Calculated properties

According to r2SCAN-D4//ωB97X-D3(BJ), gaseous MoO⁻ (quartet, anion of: molybdenum monoxide) (remark: the doublet is spin-contaminated, so the true gap may differ much; a ground state's spin is unsure) has an electronic energy of the doublet relative to the quartet of 0.16 eV.
At the r2SCAN level, Mn-doped Σ13 (320)[001] symmetric tilt grain boundary in fcc Cu (Cu-site substitution at the site of greatest compression, GB area per solute 0.69 nm²) (remark: this method missed its lab check) shows a segregation energy from a substitutional site in bulk Cu (negative if bound) of 0.24 eV.